Simulation summary

P- and S-doped ZnTe (N_P = 10^17 cm⁻³, N_S = 10^17.5 cm⁻³, T_growth = 900 °C, anion share = 0.1) / VASP (PBEsol with hybrid band edges) / log10 of the holes per cm³ 17.01 / log10 of the compensating charge per cm³ 14.7 / supersaturation -0.730 eV
LaO2H2Br (space group P21/m, #11) / r2SCAN / volume 14.2 Å³/atom
CdSb2S4 (space group C2/m, #12) / r2SCAN / net moment 0.00 μB/atom
KLaS2 (potassium lanthanum sulfide) (space group R-3m, #166) / r2SCAN / energy of formation -2.21 eV/atom